At the r2SCAN+D3(BJ) level, AlNbO₄ [Cmmm] shows a volume of 10.2 Å^3/atom.
At the DFT-PBEsol level, Nb₂Pd [I4/mcm] (-2.4% equibiaxial strain in (001)) shows a volume of 16.5 Å^3/atom.
At the PET-OMAD-S (machine-learned potential) level, Ga2SbAs [Cm] shows a volume of 25.8 Å^3/atom.
According to DFT (LDA), ordered In₀.₅Ga₀.₅P₀.₂₅As₀.₇₅ [R3m] (P = 2 GPa) has a volume of 23.6 Å^3/atom.
At the r2SCAN+rVV10+SOC level, Pb4SSeTe2 [R3m] shows a volume of 30.5 Å^3/atom.
At the DFT-r2SCAN level, SrMgAu₂In₂ [P-3m1] shows a volume of 24.3 Å^3/atom.
According to DFT-r2SCAN, Cs₂HfBr₆ [P-3m1] has a volume of 36.3 Å^3/atom.
At the DFT-PBEsol level, Ca₂CdNSb [P4/mmm] shows a volume of 20.9 Å^3/atom.
At the PET-MAD-S 1.6 (machine-learned potential) level, MgIn₂Se₄ [I-42m] (+0.8% equibiaxial strain in (110)) shows a volume of 29.0 Å^3/atom.
According to r2SCAN+D3(BJ), ZrSnS4 [P-3m1] (1 + 1 superlattice) has a volume of 22.8 Å^3/atom.
At the r2SCAN-L level, Ti₂CuAl₉ [P-3m1] shows a volume of 15.2 Å^3/atom.
According to DFT-PBEsol, Cu₃UO₄ [I4/mmm] has a volume of 10.9 Å^3/atom.
At the HSE12s level, BaTi₂Ir₂ [I4/mmm] shows a volume of 21.1 Å^3/atom.
At the DFT-PBEsol level, Nb₄Ni [Fmmm] (P = 4 GPa) shows a volume of 15.7 Å^3/atom.
At the DFT (LDA) level, CuAl₂Se₃Cl [Cm] shows a volume of 22.7 Å^3/atom.
According to DFT-PBEsol, RbNaMgO2 [C2/c] (+1.5% biaxial strain in the (001) plane) has a volume of 16.2 Å^3/atom.
According to BEEF-vdW, NbTaAl2 [Cmmm] has a volume of 16.8 Å^3/atom.
At the DFT-HSE06 level, Tl₂SrSnTe₄ [I-42m] shows a volume of 35.5 Å^3/atom.
According to DFT-PBEsol, KGeO₆I [P312] (uniaxial strain ε = +1.2% along [1-100]) has a volume of 14.9 Å^3/atom.
At the rVV10 level, ScI₃ [R-3] shows a volume of 37.9 Å^3/atom.
At the r2SCAN+D3(BJ) level, As₄S₃O [P1] (+3% equibiaxial strain in (001)) shows a volume of 23.2 Å^3/atom.
At the HSE06+D3(BJ) level, CdFCl [R-3m] shows a volume of 18.6 Å^3/atom.
According to HISS, In3Ga2P2Sb3 [C2] (+1.6% biaxial strain in the (010) plane) has a volume of 28.4 Å^3/atom.
According to PET-OMat-S (machine-learned potential), ZnNbCu₄ [F-43m] has a volume of 13.4 Å^3/atom.